* Zn on In's site near the interface of amorphous HfO2 on amorphous In2O3, 3.1 Å into the amorphous In2O3 from interface 1: DFT-r2SCAN (remark: one site in one model; shallow levels aren't counted; includes a wider rearrangement of the stack) stable charge state at the a-In2O3 VBM 2 e, thermodynamically stable charge state for E_F at the a-In2O3 CBM -1 e
* cleavage of CH2NH2* into CHNH2* and H* on Al/Cu-terminated η2-CuAl(001) (setting with b shortest and a longest): rev-vdW-DF2 (remark: a much lower path may exist) r(C···H) of the scissile bond in the transition structure 1.95 Å, magnitude of the imaginary vibrational wavenumber at the saddle point, slab kept rigid 394 cm⁻¹, net Bader charge of the adsorbate at the transition state -0.85 e, ΔE_ZPE‡ for the forward reaction -0.19 eV
* amorphous phase of In-Ga-Zn-O with 2:3:1 cation stoichiometry, O atom (neighbours Ga at 1.81 Å (which has 4 O), Ga at 1.86 Å (4 O); 3.0 Å from the defect) at interstitial H (charge -1; as H on metal; nearest metals In at 1.8 Å, Zn at 1.9 Å, Ga at 2.3 Å, In at 2.6 Å and In at 3.5 Å): LAK on r²SCAN geometries (remark: such values missed their lab check; a learned potential made the glass; usually not the lowest form at this charge; includes a lasting rearrangement of the glass) ¹⁷O C_Q -4.04 MHz, η_Q 0.83
* SiHCl3* dissociation to SiHCl2* + Cl* on the (110) face of Si-terminated Mo3Si carrying 3.7 PF3 per nm², 1.35 nm² surface supercell: optB88-vdW//rev-vdW-DF2 (remark: not checked against measurements) ΔE_rxn (species adsorbed separately) -0.22 eV
* clean monoclinic HfO2(001) slab, surface O atom (bonded to 2 Hf, and to Zr of the adsorbate; 0.1 Å above the adsorbate-free surface's top heavy atom) beside intact adsorbed ZrCl4, adsorbate coverage of 0.95 per nm²: r²SCAN on r²SCAN+rVV10 geometries (remark: the surface is metastable, as it has a lower form; partly dissociated, with a bond stretched by over 18%; a bond of the surface opens) atoms-in-molecules (AIM) charge on O in the ground state -1.29 e, Bader charge on O in the core-hole state, including the charge of the hole -0.79 e
* amorphous phase of In-Ga-Zn-O with 10:1:1 cation stoichiometry, O atom (bonded to 3 In and 1 Zn; 2.77 Å from the defect) at interstitial H (charge -1; as H on metal; nearest metals In at 1.8 Å, Zn at 2.2 Å, In at 2.8 Å, In at 3.2 Å and In at 3.2 Å): HSE06 on r²SCAN geometries (remark: such values missed their lab check; a learned potential made the glass; usually not the lowest form at this charge; includes a lasting rearrangement of the glass) ¹⁷O C_Q 2.56 MHz
* AlN, nitrogen self-interstitial neighboring aluminum-site scandium (N_i–Sc_Al), charge 0, spin 1/2, about Cs symmetry, nucleus: N with 4 Al at 1.87 to 1.90 Å, 2.74 Å from the atom with the most spin, mean of 2 alike: DFT-HSE06 (remark: the sign means little, as η is near 1) e²Qq/h (¹⁴N) 0.30 MHz, quadrupolar asymmetry parameter η_Q 0.98
* a-GaZnO (Ga:Zn = 5:1), Ga atom (bonded to 5 O; 3.32 Å from the defect) at interstitial H (charge -1; as H on metal; nearest metals Ga at 1.5 Å, Ga at 2.5 Å, Ga at 2.8 Å, Ga at 2.9 Å and Ga at 2.9 Å): DFT-r2SCAN (remark: not checked against measurements; a learned potential made the glass; usually not the lowest form at this charge; includes a lasting rearrangement of the glass; without the cell's charged background, about 0.2 eV higher per unit of positive charge; with the core hole its sign may differ) initial-state Ga 1s core-level shift (CLS) from the mean Ga binding energy in the defect-free film -0.08 eV, Ga 1s binding energy shift in the initial-state approximation, relative to the same atom without the defect -0.17 eV
* Si (Fd-3m), substitutional Cr on the Si site at the Lomer dislocation core, Burgers vector 1/2⟨110⟩, line along ⟨110⟩, glide plane (001), core structure: 5/7 ring, one defect per 15.4 Å of line: DFT-r2SCAN (remark: the crystal between the cell's cores is strongly sheared) d_min(Cr–X) in bulk, X = any neighboring atom, charge state 0 2.41 Å, Löwdin charge of Cr in the bulk, charge state 0 0.72 e, Hirshfeld magnetic moment of Cr in the bulk in charge state 0 2.75 Bohr magnetons, V_rel in bulk (charge state 0) 3.4 Å^3
* oxygen vacancy near the HfO2/Ge(001) interface, 0.2 Å into the amorphous HfO2 from interface 2, the lower (001) face of Ge against HfO2, at a site bonded to 2 Ge + 1 Hf: DFT-HSE06 (remark: one site in one model; one charge is only metastable; includes a wider rearrangement of the stack; the carrier is trapped on other atoms nearby; this method missed its lab check; includes rebonding) mass-weighted structural difference between the equilibrium geometries in charge states +1 and 0 39.1 amu^½ Å
* bixbyite In2O3 (Ia-3), Sn on In's site next to a vacancy of In, on the In site with 6 O neighbours at a mean 2.18 Å and the In site with 6 O neighbours at a mean 2.19 Å, net spin 2 μB at charge +2 and 1 μB at charge +1: DD-r²SCAN generalised configuration coordinate offset ΔQ between the +2 and +1 charge states 2.99 amu^½ Å, maximum atomic displacement between charge states +2 and +1 0.17 Å
* a-InGaO (In:Ga = 2:1), O atom (neighbours Ga at 1.99 Å (which has 4 O), In at 2.16 Å (5 O), In at 2.20 Å (5 O), In at 2.28 Å (4 O); 3.99 Å from the defect) at an O vacancy (charge 0; the missing O was bonded to 3 In; nearest metals In at 1.7 Å, In at 2.0 Å, In at 2.2 Å, In at 3.2 Å and In at 3.3 Å): LAK ΔSCF on r²SCAN geometries (remark: not checked against measurements; a learned potential made the glass) ΔBE(O 1s) relative to the O mean in the defect-free film 0.52 eV
* gas-phase reaction Mo(CO)5 + Si(OH)3(Si(OH)3) → Mo(Si(OH)3)2(CO)5, second reactant: a molecular model of an oxygen vacancy, which is an Si-Si bond; surface modeled: silica: ωB97X-D3(BJ) q_Hirshfeld(Mo) in the first reactant 0.27 e, reactive silicon–silicon bond length in the second reactant 2.32 Å, Mayer bond order of the reacting Si–Si bond in the second reactant 0.88, Si Hirshfeld charge (reaction site, second reactant) 0.42 e
* amorphous In-Ga oxide (In:Ga = 3:1), In atom (bonded to 6 O; 3.66 Å from the defect) at interstitial H (charge -1; as H on metal; nearest metals In at 1.8 Å, In at 2.0 Å, Ga at 2.9 Å, In at 3.1 Å and In at 3.3 Å): LAK on r²SCAN geometries (remark: such values missed their lab check, which had only other elements; a learned potential made the glass; usually not the lowest form at this charge) ¹¹⁵In C_Q 237 MHz
* [Hf(C6H4NO2)(OH)(H2O)5]2+ in water, dodecahedral, singlet, ligand bound by 1 carboxyl O and 1 ring N; ligand, in any protonation state: picolinate: B3LYP-D4/C-PCM with no outer waters O–H bond length for the most positively charged H 0.972 Å, ZPE 606.6 kJ mol⁻¹, hafnium coordination number (CN) 8
* cubic Y2O3 (Ia-3), interstitial hydrogen atom neighboring yttrium-site hafnium (H_i–Hf_Y), charge -1, spin 1/2, on the Y site with 6 O at a mean 2.28 Å, about C1 symmetry, nucleus: Y with 6 O at 2.24 to 2.39 Å, 3.81 Å from the atom with the most spin: r²SCAN on HSE06 geometries (remark: hardly checked against measurements for such a metal; the orbital term is left out, and may be large; the isotropic part lacks core polarization) ⁸⁹Y isotropic hyperfine coupling constant -19.1 MHz, ⁸⁹Y uniaxial hyperfine constant (A∥ − a_iso)/2 -2.83 MHz
* monoclinic Ga2O3, gallium-site vanadium, at the Ga site with 6 O neighbors (average distance 2.00 Å), spin moment 1 μB in the +1 charge state and 2 μB in the 0 charge state: DFT-r2SCAN (remark: such values missed their lab check) Franck–Condon relaxation energy in charge state +1 after a vertical transition from charge state 0 0.88 eV, HR factor, q = +1, starting at the q = 0 geometry 15, effective vibrational quantum ħΩ at charge +1 along the generalized coordinate Q between charge states +1 and 0 54 meV, Franck–Condon relaxation energy in charge state 0 after a vertical transition from charge state +1 0.90 eV, HR factor, q = 0, starting at the q = +1 geometry 15, effective vibrational quantum ħΩ at charge 0 along the generalized coordinate Q between charge states +1 and 0 52 meV
* reaction Al(Me-amd)(C2H5)2* → Al(C2H5)2* + Me-amd* on Al/Cu-terminated θ-CuAl2(101), Me-amd: N,N'-dimethylacetamidinate: rev-vdW-DF2 (remark: this method puts whole depositions too far uphill) ΔE_rxn (species adsorbed separately) 0.17 eV
* bare InP(110), In atom (in C2H6In; bonded to 2 C, and to P and In of the surface) of reacted InMe3 (split into C2H6In (on In and P) and CH3 (on P)), coverage 0.68 per nm²: r²SCAN ΔSCF on r²SCAN+rVV10 geometries (remark: its lab check passed, but had no case like this; other products may be lower) ΔBE(In 3d5/2) vs. the substrate peak -0.74 eV, initial-state In 3d5/2 chemical shift referenced to the substrate signal -1.04 eV, In 3d5/2 XPS shift due to final-state effects, measured from the substrate's own peak 0.30 eV
* HfO2 (polar orthorhombic, No. 29) doped with Si and Sn on 3.12% and 3.12% of the cation sites respectively, fully relaxed at zero stress, one Hf30SiSnO64 special quasirandom structure, uniform switching path that exchanges the polar and spacer layers: HSE06 on r²SCAN+rVV10 geometries (remark: another path to the same state is lower) computed bandgap (at the transition state) 6.16 eV
* Hf0.5Zr0.5O2 in the tetragonal P42/nmc structure with Ta replacing 12.5% of the cations and N replacing 6.25% of the anions, 0 GPa, Hf14Zr14Ta4O60N4 quasirandom supercell, single configuration: r²SCAN+rVV10 (remark: the tetragonal cell is distorted, and is tetragonal only on average; the atoms moved further after the cell was relaxed, which leaves some stress) Q_Bader(Ta), mean 2.90 e, Q_Bader(Hf), mean 2.72 e, Q_Bader(Zr), mean 2.69 e, Q_Bader(O), mean -1.35 e, Q_Bader(N), mean -1.63 e
* MgZn3Se4 (P-43m), zinc-site antimony (Sb_Zn), ordered alloy, at the chemical-potential limit that minimizes the defect formation energy, μ_Sb = 0 eV and μ_Zn = -1.21 eV referenced to the elements: r²SCAN with HSE06 band edges (remark: not checked against measurements) E_f(q = +2, E_F = E_VBM) -0.31 eV, E_f(q = +1, E_F = E_VBM) 0.08 eV, E_f(q = 0, E_F = E_VBM) 2.02 eV, E_f(q = -1, E_F = E_VBM) 4.50 eV, midgap formation energy 1.40 eV
* O vacancy near the interface of SiO2 with the polar basal-plane faces of 4H-SiC, model 3, 3.2 Å from interface 1 on the amorphous SiO2 side, Si-face (0001) 4H-SiC/SiO2 interface, bonded to 2 Si atoms: DFT-r2SCAN (remark: one site in one model; a metastable level in HSE06; the same calculation in HSE06 missed its lab check) ε(+2/+1) − E_VBM, 4H-SiC 0.13 eV
* Ir(111) (clean), band of the skeletal bend at N bonded to two C, Ir and Ti (mixed with the symmetric Ti-N stretch of N bonded to two C, Ir and Ti; rock of CH3 bonded to N; the higher in wavenumber of 2 such; one mode per cell) at the reacting site after the step Ti(NMe2)4 → Ti(NMe2)3* + NMe2*, 1.0 nm² supercell: rev-vdW-DF2 (remark: such values missed their lab check in r2SCAN+rVV10; the product may have lower forms) harmonic frequency 520 cm⁻¹
* Ta(110) with 3.3 Br/nm² on the terrace, etch step *TaBr2 + *Br → TaBr3(g) (the Ta is an adatom, and takes Br from the terrace), surface unit cell of 1.23 nm²: RPBE//r²SCAN+rVV10 (remark: not checked against measurements; other bonds change too; the open-shell product is less sure) maximum energy climb along the path through desorption, from any state to a later one 3.84 eV
* reaction MoHCp(CO)3* + O* → MoH(cyclo[CCHCHCHCH])(CO)3* + OH* on Mo(110) precovered with 11.4 O per nm², 1.75 nm² surface supercell: rev-vdW-DF2 (remark: this method missed its lab check on clean surfaces' barriers; the layer has a lower arrangement that the search missed; the barrier may be far too high, as the path may not begin at the reactant's lowest pose; the layer rearranges into a higher form than its reference, and a lower one may exist; the clean surface's cell may differ in width) difference in gas-referenced transition-state energy between the covered and clean surfaces (covered − clean) 2.81 eV
* amorphous In-Zn oxide (In:Zn = 1:1), O atom (bonded to 1 In and 3 Zn; 2.95 Å from the defect) at an O vacancy holding one H (charge -1; as H on metal; the missing O was bonded to 1 In and 2 Zn; nearest metals Zn at 1.7 Å, Zn at 1.9 Å, In at 2.1 Å, Zn at 3.3 Å and Zn at 3.5 Å): HSE06 on r²SCAN geometries (remark: such values missed their lab check; a learned potential made the glass; it may ionize in a larger cell; metals trap two of the electrons, and in HSE06 such forms are almost never as stable as charge +1) ¹⁷O C_Q -2.14 MHz
* Ru at the Σ5 (310)[001] symmetric tilt grain boundary in bcc W, substituting for W, 1.26 solute atoms per nm²: LAK + Landauer transport (remark: the same calculation in r2SCAN missed its lab check on pure metals' clean boundaries; may not be converged) ΔRA relative to the clean boundary 0.010 fΩ m², specific resistance (resistance × area) 1.30 fΩ m², R̄ 49.9 %, area-normalized Landauer conductance 0.3838 ×10¹⁵ S/m²
* Ge(100)-(2×1), with one H on each dimer atom, reaction Ge-H* + WF6 → Ge-F* + WHF5 (ligand's swap with surface hydrogen), 1.28 nm² cell: transition-state theory on RPBE//r²SCAN+rVV10 (remark: not checked against measurements; a higher saddle may lie on the way) base-10 logarithm of the per-site rate (s⁻¹, per free site) of barrier crossing from the gas at 1 Torr and 100 °C -19.6, base-10 logarithm of the per-site rate (s⁻¹, per free site) of barrier crossing from the gas at 1 Torr and 200 °C -15.2, base-10 logarithm of the per-site rate (s⁻¹, per free site) of barrier crossing from the gas at 1 Torr and 300 °C -12.3, base-10 logarithm of the per-site rate (s⁻¹, per free site) of barrier crossing from the gas at 1 Torr and 400 °C -10.2
* cubic SrTiO3 (Pm-3m), titanium-site rhodium (Rh_Ti), at the chemical-potential limit giving the lowest formation energy, Δμ(Rh) = -0.58 eV, Δμ(Ti) = -8.49 eV (elemental references): r²SCAN with HSE06 band edges (remark: a lower state may be missing; not checked against measurements) E_f(q = +3, E_F = E_VBM) -1.88 eV
* an O vacancy near the interface of GeO2 on Ge(001), 2.1 Å into the amorphous GeO2 from interface 1, total charge 0, reaction: Ge-Ge + HF → Ge-F + H-Ge: HISS + transition-state theory with a kT/h prefactor (remark: one path at one site in one model; the reactants have a lower arrangement; not checked against measurements) base-10 logarithm of the zero-point-corrected forward rate in s⁻¹ at 125 °C -14.9, base-10 logarithm of the zero-point-corrected forward rate in s⁻¹ at 400 °C -3.3
* reaction of HF with Zr(OH)3(OSiF3) in water to give SiF4 and Zr(OH)4, solutes in molecular (undissociated) form, 1 M in pure water, implicit solvation only: ωB97M-V/C-PCM//B3LYP-D4 (remark: checked against only a few measurements) reaction Gibbs energy Δ_rG at 25 °C 12.9 kJ mol⁻¹